DFT results

- W<sub>3</sub>Ti [R-3m]: PBEsol (remark: doubtful) Drude plasma energy ħω_p averaged over directions 6.765 eV, unscreened plasma frequency along c 7.296 eV